Computed values

formula, space group, system, theory, remark, result
ZnIn₅Ga₄(100) surface, "C2/m, #12", thickness t = 8.4 Å, SG4, doubtful, density of states within about 0.2 eV of the Fermi level 0.499 states/eV per atom
RhPt₃(11-20) surface, "R-3m, #166", thickness t = 8.2 Å, r2SCAN+SOC, -, density of states within about 0.2 eV of the Fermi level 1.682 states/eV per atom
LaRhGa(100) surface, "P4/nmm, #129", thickness t = 10.7 Å, DFT (r2SCAN), -, density of states within about 0.2 eV of the Fermi level 0.792 states/eV per atom
YbCuBi(10-10) surface, "P6₃mc, #186", thickness t = 15.9 Å, rev-vdW-DF2, -, density of states within about 0.2 eV of the Fermi level 0.200 states/eV per atom
perovskite YVO₃(100) surface, "Pnma, #62", thickness t = 5.6 Å, DFT (PBEsol), -, density of states within about 0.2 eV of the Fermi level 0.557 states/eV per atom; spin polarisation near the Fermi level 99.82 %; largest spin moment on one atom 1.383 μB
Nb₂W₂Mo₃(100) surface, "C2/m, #12", thickness t = 14.9 Å, OFR2, -, density of states within about 0.2 eV of the Fermi level 0.702 states/eV per atom
Sc₆ZnBi₂(10-10) surface, "P-62m, #189", thickness t = 6.7 Å, BEEF-vdW, -, density of states within about 0.2 eV of the Fermi level 1.557 states/eV per atom
Cr₂Ta₂C₃(110) surface, "C2/m, #12", thickness t = 8.6 Å, DFT (r2SCAN), -, density of states within about 0.2 eV of the Fermi level 0.695 states/eV per atom